Simulation summary

According to r2SCAN with semicore states, an O atom (bonded to 1 In and 2 Zn at 1.91 to 2.08 Å) in reduced-density amorphous InGaZnO$_4$ (ρ = 4.75 g cm⁻³) (pristine structure from quench run 8) (remark: such values missed their lab check; a learned potential made the glass) has a ¹⁷O quadrupolar coupling constant C_Q of 6.04 MHz.